trigonal magnesium vanadium iodide Mg2VI6 (P-31m) / rVV10 / lowest optical phonon at the zone centre (negative if imaginary) 57.13 cm⁻¹
trigonal SnGeSiO6 (P312) / rigid-ion Morse (force field) / lowest optical phonon at the zone centre (negative if imaginary) 190.0 cm⁻¹
Co2Ni3 (R-3m) / PET-OMat-S (machine-learned potential) / lowest optical phonon at the zone centre (negative if imaginary) 89.21 cm⁻¹
monoclinic ordered NiGe0.5Si0.5 (P2_1/m) / SevenNet-l3i5 (machine-learned potential) / lowest optical phonon at the zone centre (negative if imaginary) 111.9 cm⁻¹